[binary-encounter-Bethe (BEB) theory on Hartree-Fock orbitals with an ωB97M-V threshold] gaseous InMe2(OAc), name: (acetato)dimethylindium (remark: not checked against measurements): electron-impact total ionization cross section (TICS) at 10 eV = 0.0418 Å², electron-impact total ionization cross section (TICS) at 12 eV = 0.380 Å², electron-impact total ionization cross section (TICS) at 15 eV = 1.41 Å², electron-impact total ionization cross section (TICS) at 20 eV = 4.73 Å², electron-impact total ionization cross section (TICS) at 30 eV = 9.88 Å², electron-impact total ionization cross section (TICS) at 50 eV = 14.8 Å²
[HSE06 on r²SCAN geometries] amorphous In-Ga oxide (In:Ga = 1:2), O atom (neighbours Ga at 1.81 Å (which has 4 O), In at 2.05 Å (6 O), In at 2.09 Å (3 O); 3.72 Å from the defect) at an O vacancy holding one H (charge 0; as H on metal; the missing O was bonded to 2 In and 1 Ga; nearest metals Ga at 1.8 Å, In at 2.2 Å, In at 2.3 Å, Ga at 3.0 Å and Ga at 3.4 Å) (remark: not checked against measurements; a learned potential made the glass; this form is never the stable one in HSE06): isotropic hyperfine interaction constant of the ¹⁷O nucleus = -73.0 MHz, principal value of A(¹⁷O) with the smallest magnitude = -58.0 MHz, intermediate-magnitude ¹⁷O A-tensor principal component = -59.0 MHz, principal ¹⁷O HFCC (largest in magnitude) = -100 MHz
[DD-PBE0 on r²SCAN geometries] Rb_i in amorphous InGaZnO₄, Fermi energy at midgap (remark: not checked against measurements; a learned potential made the glass): q of the most stable charge state = 1 e
[ωB97M-V/SMD//B3LYP-D4] F⁻ attack on a GeCl₃-OGeH₃ cluster representing GeO₂ with Ge–O bond rupture in aqueous medium, 1 M etchant, 3 more waters treated explicitly, associative channel (remark: this method missed its lab check): complexation free energy at 25 °C (reactant complex minus separated reactants) = 41.5 kJ mol⁻¹, ΔG(INT1, adduct) at 25 °C relative to separated reactants = -7.8 kJ mol⁻¹, Gibbs free energy of TS2 (Ge–O bond formation) relative to the separated reactants at 25 °C = 7.3 kJ mol⁻¹, G_rel of intermediate 2 (adduct, 25 °C, reference: reactants at infinite separation) = -5.6 kJ mol⁻¹, relative free energy of TS3 (3 H transfers, 25 °C, isolated reactants = 0) = 16.8 kJ mol⁻¹, relative free energy ΔG of the adduct INT3 at 25 °C with the separated reactants as reference = -10.8 kJ mol⁻¹
[LAK on r²SCAN geometries] bulk Si (Fd-3m) containing B_Si defects at a site fraction of 1.85% (9.2×10²⁰ cm⁻³), periodically doped with neutral impurities, r2SCAN cell parameters from before doping, excluding SOC (remark: not checked against measurements): number of mobile holes per impurity atom = 1
[HSE06-D3(BJ)//r²SCAN+rVV10] a-Ta₂O₅ slab with 4.7 surface OH per nm², reaction OH* + BuSH → SBu* + H2O (BuSH = butanethiol), supercell area of 1.27 nm² (remark: r2SCAN+rVV10 missed its lab check on barriers; a lower path may exist; one patch of a glass that a learned potential made; the slab has a lower form): E_TS − E_IS, with the adsorbed state as initial state (IS) = 1.10 eV, E_TS relative to the separated reactants = -0.27 eV
[PBE0-D3(BJ)//ωB97X-D3(BJ)] the gas-phase dissociative electron attachment e⁻ + ZnMe(NEtMe) → Zn(NEtMe) + CH3⁻ (remark: not checked against measurements): thermodynamic threshold (T = 0 K) = 3.24 eV
[r²SCAN+rVV10] monoclinic (P21/c) ZrO₂ where Nb occupies 12.5% of the cation sites and N occupies 6.25% of the anion sites, relaxed lattice parameters and positions (zero stress), one Zr₂₈Nb₄O₆₀N₄ SQS, no configurational averaging (remark: not checked against measurements): shortest axis of the pseudocubic unit cell = 5.112 Å, intermediate-length cell edge in the pseudocubic setting = 5.201 Å, longest pseudocubic lattice parameter = 5.295 Å
[HSE06 (partly with r²SCAN force constants) + T-matrix and Boltzmann transport] BN in F-43m, La on B's site, neutral (remark: the same calculation in r2SCAN missed its lab check; from a small supercell, whose images affect the defect strongly): defect concentration n_d that lowers κ_L by 10% at room temperature = 2.1e+18 cm^-3, defect concentration n_d that lowers κ_L by 50% at room temperature = 3.4e+19 cm^-3
[r²SCAN+rVV10] adsorbed O₂ on clean MgO(100), associative (non-dissociative) adsorption at 0.71 nm⁻²: Bader net charge on the adsorbed molecule or its fragments = -0.04 e, vacuum-level change caused by the adsorbate = -0.05 eV, unsigned net spin moment of the adsorbate by Hirshfeld population analysis = 1.96 μB
[HSE06 ΔSCF on r²SCAN+rVV10 geometries] bare α-Al2O3(0001), surface Al atom (bonded to 3 O, and to O of the adsorbate; 0.3 Å above the adsorbate-free surface's top heavy atom) beside intact adsorbed MoOCl4, coverage 0.73 per nm² (remark: its lab check passed, but had no case like this; partly dissociated, with a bond stretched by over 18%; a bond of the surface opens): E_B(Al 2p3/2) − E_B(substrate Al 2p3/2) = 0.22 eV
[HSE06] indium gallium zinc oxide in P2/m, pair made of a vacancy on the In sublattice and Li incorporated on the Zn sublattice, cation-ordered phase, lowest-total-energy configuration at each defect charge (remark: the pair may not be bound; an unsure charge correction; not checked against measurements): relaxation volume at charge -3, Fermi level at the top of the valence band = -0.8 Å³, relaxation volume at charge -3, Fermi level at the bottom of the conduction band = -11.9 Å³
[r²SCAN+rVV10] cation–anion co-doped tetragonal Hf₀.₅Zr₀.₅O₂ (P42/nmc) with Al on 3.12% of cation sites and F on 1.56% of anion sites, relaxed lattice parameters and positions (zero stress), one Zr₁₆Hf₁₅AlO₆₃F SQS, no configurational averaging: ⟨Z*⟩ of Al = 3.22 e, ⟨Z*⟩ of Hf = 5.28 e, ⟨Z*⟩ of Zr = 5.38 e, ⟨Z*⟩ of O = -2.65 e, ⟨Z*⟩ of F = -1.49 e
[r²SCAN] wurtzite Al0.83Sc0.17N with Lu on 8.33% of the cation sites, stress-free, one quasi-random Al36Sc8Lu4N48 cell, lowest unconstrained path found for polarization reversal in 48 formula units (remark: not checked against measurements): activation barrier for ferroelectric switching = 64.1 meV per formula unit
[r²SCAN + Boltzmann transport with a constant mean free path] PtScSi in Pnma, at the r2SCAN equilibrium geometry, lattice constants ordered b < a < c (remark: this method missed its lab check; so anisotropic that a polycrystal's value can lie far from the mean): n_H(295 K) from the magnitude of the mean Hall coefficient = 2.05 ×10²² cm⁻³, Hall mobility per nm of mean free path at 295 K = 1.72 cm² V⁻¹ s⁻¹
[ωB97M-V//PBE0-D3(BJ)] gas-phase reaction Ta(NtBu)H(NEtMe)2 → Ta(NtBu)(NEtMe) + HNEtMe (remark: not checked against measurements): heat of reaction at 298 K (ΔH, negative if exothermic) = 336.6 kJ mol⁻¹, Δ_rG (298 K, 1 bar) = 281 kJ mol⁻¹, Δ_rG (500 K, 1 bar) = 242 kJ mol⁻¹, Δ_rG (700 K, 1 bar) = 203 kJ mol⁻¹
[r²SCAN] one added water molecule (whole or as two hydroxyls) in amorphous Ga-Zn oxide (Ga:Zn = 5:1), charge 0, as two hydroxyls, with O bonded to Ga at 1.97 Å, Ga at 2.08 Å, Ga at 2.11 Å, and O bonded to Ga at 1.86 Å, Ga at 2.15 Å (remark: a learned potential made the glass): wavenumber of the highest harmonic normal mode of the defect in a frozen host = 3768 cm⁻¹, Bader charge averaged over those O atoms = -1.29 e
[GGA-PBEsol] B2 RuAl in Pm-3m, Ta on Al's site (remark: not checked against measurements): change in defect formation energy at -1.5% volumetric strain under hydrostatic deformation = 104 meV, change in defect formation energy at +1.5% volumetric strain under hydrostatic deformation = -96 meV, ΔE_f at -2% biaxial strain in the (001) plane = 170 meV, ΔE_f at +2% biaxial strain in the (001) plane = -108 meV, ΔE_f at -1% strain under uniaxial stress along [100] = 27 meV, ΔE_f at +1% strain under uniaxial stress along [100] = -21 meV
[r²SCAN] aluminium in Fm-3m, compression ∥ [110], all other σ_ij = 0 (remark: past the first instability in r2SCAN): lateral strain normal to both the load axis and [001] at 14% axial compression = 3.8 %, lateral strain normal to both the load axis and [001] at 16% axial compression = 4.4 %, lateral strain normal to both the load axis and [001] at 18% axial compression = 4.8 %, lateral strain normal to both the load axis and [001] at 20% axial compression = 5.5 %, lateral strain normal to both the load axis and [001] at 22% axial compression = 6.7 %, lateral strain normal to both the load axis and [001] at 24% axial compression = 8.7 %
[HISS] V_As centre in the near-interface region of Al₂O₃ on cation-terminated In₀.₅Ga₀.₅As(001), in In₀.₅Ga₀.₅As, 1.9 Å from Al₂O₃/In₀.₅Ga₀.₅As interface 2, lower cation-terminated In₀.₅Ga₀.₅As(001) face, site coordinated by 2 Ga and 2 In (remark: one site in one model; includes a wider rearrangement of the stack; the defect moves or rebonds away from this site; the same calculation in HSE06 missed its lab check): effective correlation energy U_eff at charge state +2 = -0.61 eV, effective correlation energy U_eff at charge state +1 = 1.09 eV
[r²SCAN+rVV10] bare AlN(10-10), N atom (bonded to 2 C and Si) of intact adsorbed SiH(NMe2)3, coverage 1.08 per nm² (remark: at best metastable, as a reacted form is lower): r(N-C) = 1.45 Å, r(N-Si) = 1.71 Å, height relative to the topmost heavy atom of the surface before adsorption = 4.4 Å
[r²SCAN] La-substituted GaN in the layered hexagonal phase, kept flat, with La at 8.33% cation-site occupancy, wz (0001) in-plane lattice, ε_∥ = -2%, 1 SQS, Ga₄₄La₄N₄₈ (remark: not checked against measurements): a = 3.191 Å, c-axis lattice parameter = 5.947 Å
[rev-vdW-DF2] SiCl₂CH₃/ScSi(010) (Sc/Si-terminated, axis convention c < a < b) (remark: this method missed its lab check; the program warned about an electronic state; some starts fell apart, so it may be short-lived): energy of formation from CH₄(g), SiH₄(g), HCl(g) and H₂(g) = -3.45 eV
[r²SCAN] GaAs in F-43m, 30° Shockley partial, Burgers vector 1/6⟨112⟩, line along ⟨110⟩, glide plane (111), core structure: glide set, with its core atoms paired along the line, dipole array with cores 19 Å apart (remark: not checked against measurements): smallest bond angle in the gallium-core dislocation structure = 88 degrees, max. bond angle, Ga dislocation core = 129 degrees, minimum Voronoi atomic volume deviation from the bulk value in the Ga dislocation core = -4.7 %, most positive relative deviation of an atom's Voronoi cell volume from its bulk value at the Ga core = 9.1 %
[PBE0-D3(BJ)//ωB97X-D3(BJ)] gas-phase dissociative ionization e⁻ + SnMe3Ph → SnMe2Ph⁺ + CH3 + 2 e⁻ (remark: not checked against measurements): thermodynamic threshold (T = 0 K) = 8.93 eV
[rev-vdW-DF2] CO2 adsorbed on Ru(0001) precovered with 5.9 CO per nm², 1.02 nm² cell (remark: this method missed its lab check on clean surfaces): E_ads (negative if bound) = -0.37 eV, adsorption energy relative to that on the clean surface (positive = destabilized) = 0.13 eV
[r²SCAN+rVV10 with PBEsol's Born charges and ε∞] rutile TiO₂ supercell (8 formula units) with 2 Y substituting for Ti and 2 F for O, lowest-energy configuration found, relaxed to zero stress, space group P1, ideal rutile axes with a ≤ b, single domain at 0 K and constant strain (remark: this method missed its lab check; the rutile cell is partly reconstructed; undoped rutile TiO2 comes out much too soft): secant permittivity along c between ±1 MV/cm = 63.6, induced polarization at 1 MV/cm in the stiffer direction along the c axis = 5.52 μC/cm2, stored energy density at 1 MV/cm along c (stiffer field polarity) = 2.76 J/cm³, dielectric polarization induced by a c-axis bias of 1 MV/cm of the softer polarity = 5.57 μC/cm2, volumetric energy density stored on charging to 1 MV/cm along c with the softer bias polarity = 2.78 J/cm³
[ωB97M-V//ωB97X-D3(BJ)] gaseous Mo(allyl)(CO)⁺, cation of: (allyl)(carbonyl)molybdenum (remark: a ground state's spin is unsure): spin multiplicity of the ground state = 5
[RPBE//rev-vdW-DF2] reaction Rh(EtCp)* → Rh(cyclo[C(CHCH3)CHCHCHCH])* + H* on Rh(211) (remark: this method puts whole depositions too far uphill): ΔE of reaction with adsorbates at infinite separation = -0.13 eV
[r²SCAN on r²SCAN+rVV10 geometries] isolated slab with 6 metal-atom layers built from bulk non-polar Pbcn Hf₀.₅Zr₀.₅O₂ in the (110) orientation, Miller indices referred to a 5.0 × 5.7 × 5.2 Å cell, alternating Hf and Zr planes, clean surface (remark: not checked against measurements): surface energy per unit area (mean of both faces) = 1.55 J/m², total energy relative to the bulk m-phase (P21/c) = 423.8 meV per cation, E_rel of the parent crystal (reference: bulk monoclinic P21/c) = 107.5 meV per cation, magnitude of the vacuum-level step across the film = 0.01 eV
[harmonic transition-state theory on RPBE//rev-vdW-DF2] elementary step Ta(NH)Br₃* → Ta(NH)Br₂* + Br* on the N-terminated (10-11) surface of ε-phase TaN: log10 of the forward rate constant in s⁻¹ at 200 °C = 11.2, log10 of the forward rate constant in s⁻¹ at 300 °C = 11.4, log10 of the forward rate constant in s⁻¹ at 400 °C = 11.5, base-10 logarithm of the per-site reverse rate constant in s⁻¹ at 300 °C and unit coverages = -0.6
[ωB97M-V//r²SCAN+rVV10] a-SiO₂ slab with 4.1 surface OH per nm², reaction O-H* + B2H6 → O-BH2* + BH3* + H2 (with further changes of bonds), supercell area of 1.45 nm² (remark: not checked against measurements; one patch of a glass that a learned potential made; other bonds change too; the slab has a lower form): reaction energy from the separated reactants to the adsorbed products = -0.11 eV, energy of the separated products relative to the separated reactants = -0.04 eV, energy cost of desorbing the volatile by-product = 0.07 eV